DFT results

- WZrS2Te2 (space group Pm), on the lattice of WMoS2Te2: PBE+D3(BJ) DOS within ~0.4 eV of E$_{F}$ 0.327 states/eV per atom